interstitial H near the Al<sub>2</sub>O<sub>3</sub>/GaAs(001) interface, the GaAs being As-terminated, 8.8 Å into the GaAs from interface 1, the upper As-terminated (001) face of GaAs against Al2O3, bonded to 1 As + 1 Ga at charge +1, bonded to 1 Ga at charge -1 by r2SCAN (remark: one site in one model; the same calculation in HSE06 missed its lab check) => defect effective U parameter centered on charge state 0 -0.75 eV
Rh(111) (clean), band of the C-H stretch of CH bonded to two C and Rh (the higher in wavenumber of 2 such; 4 modes per cell) at the reacting site before the step C5H5* + H* → CpH (earlier: CpH dissociates at a bond to H), 1.0 nm² cell by PBEsol (remark: not checked against measurements) => IR intensity per cell from the dynamic dipole normal to the surface 0.2 km/mol
monoclinic hafnium(IV) oxide, substitutional In impurity at the Hf site neighboring a substitutional Sc impurity at the Hf site, charge -1, spin 1/2, about C1 symmetry, nucleus: O with 2 Hf at 2.01 to 2.12 Å and 1 In at 2.11 Å, 2.93 Å from the atom with the most spin by r2SCAN on HSE06 geometries (remark: a lower, rearranged state exists) => e²qQ/h for ¹⁷O -2.45 MHz, atomic spin population (Voronoi partitioning) 0.034 electrons
the reaction SiH2Cl2* → SiHCl2* + H* on Si-terminated NiSi2(111) precovered with 1.7 PF3 per nm², 1.15 nm² cell by harmonic transition-state theory on r2SCAN+rVV10//rev-vdW-DF2 (remark: the same calculation in rev-vdW-DF2 missed its lab check on clean surfaces' barriers; an adsorbed state may be short-lived) => lg(k<sub>fwd</sub>/s⁻¹) at 200 °C 7.3, lg(k<sub>fwd</sub>/s⁻¹) at 300 °C 8.1, lg(k<sub>fwd</sub>/s⁻¹) at 400 °C 8.7, log10 of the reverse rate coefficient in s⁻¹ per surface site at 300 °C, for unit coverages of the reacting species -1.0